According to G0W0@ωB97X-D3(BJ)//ωB97X-D3(BJ), gaseous MgCp(tBu) (name: (tert-butyl)(cyclopentadienyl)magnesium) (remark: not checked against measurements) has an IE of occupied level 8, numbered from the top with degenerate levels merged of 13.8 eV, an IE of occupied level 9, numbered from the top with degenerate levels merged of 14.5 eV, an IE of occupied level 10, numbered from the top with degenerate levels merged of 14.9 eV, an IE of occupied level 11, numbered from the top with degenerate levels merged of 17.3 eV, an IE of occupied level 12, numbered from the top with degenerate levels merged of 17.6 eV and an IE of occupied level 13, numbered from the top with degenerate levels merged of 18.1 eV.

At the ωB97X-D3(BJ) level, the gas-phase ligand exchange Ir(acac)(cod) + SiH(CH3)3 → IrH(cod) + Si(CH3)3(OC(CH3)(CHC(CH3)(O))) (acac: acetylacetonate, cod: 1,5-cyclooctadiene) shows a distance between the newly bonded Ir and H atoms in the first product of 1.64 Å, a MBO(Ir–H) for the new bond in the first product of 0.91, a q_Hirshfeld(Ir) in product 1 of 0.16 e, a length of the newly formed Si–O bond in the second product of 1.68 Å, a Si–O Mayer bond order in the second product (new bond) of 1.01 and a Hirshfeld charge on Si in the second product of 0.45 e.

At the optB88-vdW on rev-vdW-DF2 geometries level, an ordered monolayer of the phosphonic acid C11H26NO3P (R-PO(OH)2 → RPO3H* + ½ H2, R = 11-aminoundecyl) on bare Rh(111) (4.6 molecules per nm², 2 per cell) (remark: not checked against measurements; noisy by about 0.05 eV) shows a substrate work function before coating of 5.47 eV.

At the optB86b-vdW on r2SCAN geometries level, Cd substituting for C (CdC) in NbC [Fm-3m, No. 225] (remark: not checked against measurements) shows a Cd impurity formation energy, referenced to bulk Cd and diamond of 5.93 eV.

According to TASK on r2SCAN+rVV10 geometries, a polar Pca2_1 HfO2(001) slab between the Zr faces of two ZrB2(0001) electrodes shorted together (single-domain slab with 8 cation planes, ZrB2 in the AlB2 structure strained to fit it, atomically abrupt interfaces, polarization measured from the cubic fluorite structure) (remark: the same calculation in r2SCAN+rVV10 missed its lab check; includes any change in the interface's bonding) has a switching-induced shift of the electron injection barrier (P away from minus toward the electrode) of 0.67 eV.

At the RPBE at r2SCAN's lattice level, an interstitial H atom (H(i)) in zincblende ZnTe (charge -1, C2v symmetry, local vibrational mode: the highest of 4, an asymmetric Zn-H-Zn stretch) shows a harmonic frequency calculated in the 64-atom host supercell with one k-point of 1307 1/cm.

According to HSE, Bi substituting for Ge (BiGe) in argutite (GeO2) (remark: spin-orbit coupling matters here, and is left out; a charge may not be stable; the host's gap may be too narrow; this method missed its lab check) has a transition level ε(+/0) measured from the VBM of 2.80 eV, a donor ionization energy (+/0) of 0.97 eV, an acceptor ionization energy (0/-) of 2.96 eV and a transition level ε(0/-) measured down from the CBM of 0.82 eV.

According to r2SCAN+rVV10, the etch step *PH + HF(g) → F (on 1 Ga) + *PH-H (HF splitting its H-F bond; once the site has reacted with 1 HF) on GaP (110) surface, no adsorbates (1.25 nm² slab cell) (remark: not checked against measurements) has an adsorption energy before reaction (negative if bound) of -1.07 eV and a reaction energy referenced to the separated reactants of -0.04 eV.

According to r2SCAN+rVV10 with HSE06 band edges + a hydrogenic model with r2SCAN's band mass, interstitial Au in In4AsP3 [P-43m] (an ordered alloy, in the growth that favours it most, with chemical potentials relative to the elements of -0.04 eV for Au) (remark: a lower state may be missing; not checked against measurements) has a defect formation energy of the 0 charge state for E_F at the valence band edge of 2.23 eV.

According to r2SCAN molecular dynamics, the recoil ejection of S from the surface of copper (110) (clean starting surface, added sulfur coverage 11.2 nm⁻²) (S recoil perpendicular to and away from the surface, outermost site, 4 S–Cu surface bonds, cell area 0.72 nm², 0 K) (remark: not checked against measurements) has an estimated outward translational energy of the desorbed S atom after a recoil of 6.542 eV of 0.50 eV and an estimated outward translational energy of the desorbed S atom after a recoil of 7.999 eV of 2.16 eV.

According to PBEsol (partly with r2SCAN force constants) + T-matrix and Boltzmann transport, Cd substituting for Ga (CdGa) in monoclinic Ga2O3 (octahedrally coordinated Ga site, q = -1, defect density 1e20 cm⁻³, without phonon-carrier scattering, orientation-averaged) (remark: the same calculation in r2SCAN missed its lab check on dopants that give free carriers; the defect's scattering is probably a little low) has a κ_lat at room temperature with the defect modeled as a pure force-constant perturbation of 15.0 W/(m K).

At the transition-state theory on ωB97M-V//r2SCAN+rVV10 level, the reaction GaCH3(g) + H* → GaH(CH3)* (insertion in a surface bond) at a surface N atom on AlN(000-1) with adsorbed H (three-quarters of the surface atoms H-terminated, A = 1.00 nm² per cell) (remark: not checked against measurements) shows a decadic logarithm of the rate per available site in 1/s, from the gas phase over the barrier, at 1 Torr and 1100 °C of 1.8, a decadic logarithm of the rate per available site in 1/s, from the gas phase over the barrier, at 1 Torr and 1350 °C of 2.0, a decadic logarithm of the rate per available site in 1/s, from the gas phase over the barrier, at 1 Torr and 1600 °C of 2.2, a log10 of the rate constant in s⁻¹ from the adsorbed state at 1100 °C of 8.5, a log10 of the rate constant in s⁻¹ from the adsorbed state at 1350 °C of 9.3 and a log10 of the rate constant in s⁻¹ from the adsorbed state at 1600 °C of 9.8.

According to r2SCAN on r2SCAN+rVV10 geometries, an isolated slab with 12 metal-atom layers built from bulk ferroelectric Pca21 ZrO2 in the (011) orientation (polarization along the c axis, (1×2) surface cell, 1 O²⁻ added to the positive side and 1 removed from the negative side per 76 Å²) (remark: not checked against measurements; the bare film is only metastable) has a surface charge-pair formation energy E_f with respect to the clean film (per pair, negative when favoured) of -3.237 eV.

At the rev-vdW-DF2 level, the reaction Ir(EtCp)(chd)* → Ir(cyclo[CH2CHCHCHCHCH])(EtCp)* + H* on Ir(211) precovered with 1.6 (EtCp) per nm² (1.82 nm² cell, chd: 1,3-cyclohexadiene) shows a breaking C-H bond distance at the TS of 1.36 Å, a magnitude of the TS imaginary frequency with the slab atoms held fixed of 315 1/cm, a q_ads(TS), net Bader charge of -0.36 e and a zero-point energy correction to the forward activation energy of -0.14 eV.

According to rev-vdW-DF2, the band of the torsion of OH bonded to Hf (mixed with the motion of the slab's own bonds; one mode per cell) at the reacting site after the step O-Hf(C5H5)2Cl* + H2O → O-Hf(C5H5)2(OH)* + HCl (earlier: HfCp2Cl2 binds at O-H and loses Cl as HCl) on α-cristobalite SiO2(101) with 4.9 single silanols per nm² (1.6 nm² cell) (remark: such values missed their lab check in r2SCAN+rVV10; the product may have lower forms; less sure, as it couples to atoms that were held) has a harmonic frequency ω of 569 1/cm.

At the r2SCAN+rVV10 level, a C atom (in CH3O2; bonded to 2 H and 2 O) of reacted HCOOH (turned into CH3O2 (with H from the slab, on Si)) on Si(110), with one H on each top Si atom (coverage 0.80 per nm²) (remark: other products may be lower) shows an internuclear distance of the carbon-hydrogen bond of 1.09 Å, a min. C-O bond distance of 1.40 Å, a length of the longest carbon–oxygen bond of 1.41 Å and a height z (z = 0 at the top heavy atom of the adsorbate-free surface) of 2.6 Å.

At the r²SCAN level, K substituting for Mo (KMo) in MoN [Pnma, No. 62] (remark: not checked against measurements; the perfect host can distort, which makes this less sure) shows a K impurity formation energy, referenced to bulk K and bulk Mo of 4.28 eV.

According to PBEsol on HSE06 geometries, Ru substituting for Al (RuAl) in α-Al2O3 [R-3c, No. 167] (charge +1, spin 1, about C1 symmetry, nucleus: O with 3 Al at 1.86 to 2.02 Å and 1 Ru at 1.95 Å, 1.95 Å from the atom with the most spin) has an isotropic ¹⁷O hyperfine constant A_iso of -1.36 MHz, an anisotropic ¹⁷O hyperfine coupling constant b (A∥ = a + 2b) of 4.32 MHz and a Voronoi atomic spin population ρ of 0.102 electrons.

According to rev-vdW-DF2, MoOCl4(a) → MoCl4(a) + O(a) on Si-terminated t-MoSi2(112) predosed to a coverage of 7.3 H atoms/nm² (slab cell with a surface area of 1.24 nm²) (remark: this method missed its lab check on clean surfaces' barriers; the layer rearranges into a higher form than its reference, and a lower one may exist; the barrier may be too high, as the path starts above the reactants' lowest state; the surface itself rearranges) has an activation barrier relative to the adsorbed reactant of 1.17 eV.

According to GGA-PBEsol, ZrO2 (polar orthorhombic Pca2₁) doped with Lu on 6.25% of the cation sublattice and charge-balanced by vacancies on 1.56% of O sites (lattice-matched to the polar phase's (111) plane under +2% biaxial strain, own minimum-energy orientation, cation disorder from a single Zr30Lu2O63 SQS) (remark: not checked against measurements) has a smallest pseudocubic lattice constant of 5.101 Å, a second-longest pseudocubic lattice parameter of 5.127 Å and a longest pseudocubic axis of 5.299 Å.

At the RPBE level, W diffusion along the Σ13 (31-40)[0001] symmetric tilt grain boundary in hcp Ru (remark: the same calculation in r2SCAN missed its lab check) shows a relative stability of substitutional W (energy above the lowest-energy W state there) of 0.00 eV, an energy of substitutional W paired with an Ru-site vacancy, relative to the lowest-energy W state there of 1.33 eV and a ΔE_int for W (interstitial or interstitialcy, relative to the most stable W state there) of 2.19 eV.

According to r²SCAN, an O atom (bonded to 4 In; 3.45 Å from the defect) at an O vacancy (charge 0; the missing O was bonded to 4 In; nearest metals In at 1.7 Å, In at 2.0 Å, In at 2.3 Å, In at 2.7 Å and In at 3.4 Å) in amorphous In2O3 (remark: such values missed their lab check; a learned potential made the glass; the sign means little, as η is near 1) has a C_Q (e²qQ/h) of ¹⁷O of 1.36 MHz and an asymmetry parameter η of the electric field gradient tensor of 0.96.

At the LDA on r2SCAN+rVV10 geometries level, a polar Pca2_1 Hf0.5Zr0.5O2(001) slab between the Ti faces of two TiN(111) electrodes shorted together (8 cation planes thick, ordered alloy, rock-salt TiN strained to fit the film, abrupt single-domain model, polarization counted from cubic fluorite, polarized from bottom to top, with one added O atom in the top electrode, one per 79 Å², neutral cell) (remark: not checked against measurements; an electrode reconstructed; the defect may be spread over several sites; the film became distorted at an interface) shows an added-O formation energy with O2 at 0 K as reference, no corrections of -5.22 eV.

According to harmonic transition-state theory on r2SCAN+rVV10//rev-vdW-DF2, the reaction N2H4* → 2 NH2* on Mo(110) precovered with 7.1 CO per nm² (1.12 nm² cell) (remark: the same calculation in rev-vdW-DF2 missed its lab check on clean surfaces' barriers; any barrier to entering the layer is left out) has a log10 of the reactive uptake coefficient at 300 °C, excluding site blocking by the layer of 0.0.

At the RPBE on r2SCAN geometries level, Al on Si's site in TiSi [Pnma] (rich limits set by the pure elements or spontaneous vacancies, ignoring other compounds) (remark: not checked against measurements) shows a solution energy of Al under Ti-rich conditions, relative to bulk Al of -0.65 eV and a solution energy of Al under Si-rich conditions, relative to bulk Al of 0.83 eV.

According to r2SCAN+rVV10, the reaction O-H* + NbF5 → O-NbF4* + HF (first ligand exchange) on hydroxylated m-HfO2(-111) slab carrying 2.3 terminal OH and 2.3 bridging OH groups per square nanometre (A_cell = 1.31 nm²) (remark: other bonds change too) has a ΔE_ZPE for the forward barrier from the adsorbed state of -0.08 eV and a change in zero-point energy upon adsorption, before any reaction of 0.07 eV.

According to CCSD(T) with measured sublimation enthalpies and rev-vdW-DF2's formation energy of the solid, the WOF4 + SiH2Cl2 reaction WOF4(g) + 5 SiH2Cl2(g) → WSi2(s) + 2 SiF2(g) + SiO(g) + 10 HCl(g) has a change in enthalpy on reaction, ΔH, at 298 K of 6.88 eV.

At the r2SCAN+rVV10//rev-vdW-DF2 level, solid MgNb2(C2H6O)2(OEt)12 (C2H6O has SMILES CCO) (molecular crystal, space group P-1, 1 formula unit per primitive cell, disorder removed by choosing one ordered configuration) (remark: the same calculation in rev-vdW-DF2 missed its lab check on differences between like compounds; melting and decomposition are ignored) shows a decimal logarithm of the saturated vapour pressure in Pa at 25 °C of -9.4, a decimal logarithm of the saturated vapour pressure in Pa at 125 °C of -1.4, a decimal logarithm of the saturated vapour pressure in Pa at 175 °C of 1.3, a decimal logarithm of the saturated vapour pressure in Pa at 225 °C of 3.4 and a T_sub(P_vap = 1 Torr) of 467 K.

According to HSE06-D3(BJ)//r2SCAN+rVV10, the reaction Y* + F* + SiH4(g) → YH* + SiH3F(g) at a top Y atom (originally bonded to 3 O and 3 F) on fluorinated Y2O3(111) surface of the bixbyite phase at a F coverage of 3.1 nm⁻² (1.94 nm² slab cell) (remark: not checked against measurements) has a ligand uptake energy (negative = exothermic) of 1.25 eV.

According to LC-ωPBE-D3(BJ)/SMD//B3LYP-D4, the aqueous oxidation of the Si-Ge bond of SiH(GeH3)2-GeH3 (a cluster model of SiGe) by H2O2 with F⁻ (3 further explicit waters, etchant at 1 mol/L, its parts already together, multistep oxidation) (remark: this method missed its lab check; the change with temperature is unreliable; ωB97M-V's barriers for Ge and SiGe are far above those from measured etch rates) has a base-10 logarithm of the per-bond Eyring rate in s⁻¹ at 80 °C and a pre-associated etchant concentration of 1 mol L⁻¹ of -8.9.

According to r²SCAN, a P vacancy near the interface of HfO2 on In-terminated InP(001) (8.0 Å into the InP from interface 1, the upper cation-terminated (001) face of InP against HfO2, at a site bonded to 4 In) (remark: one site in one model; a metastable level in HSE06; the same calculation in HSE06 missed its lab check) has an E_t − E_v (0/-1), InP of 0.67 eV.

At the r²SCAN level, the 11 O atoms (those within 4 Å of the defect) at interstitial H (charge -1; as H on metal; nearest metals In at 1.8 Å, In at 2.2 Å, Zn at 2.4 Å, Ga at 3.1 Å and Ga at 3.3 Å) in InGaZnO4 in the amorphous state (remark: not checked against measurements; a learned potential made the glass; usually not the lowest form at this charge; includes a lasting rearrangement of the glass; without the cell's charged background, about 0.2 eV higher per unit of positive charge) shows a mean O 1s ΔBE (initial state, same atoms, defective minus defect-free) of -0.14 eV.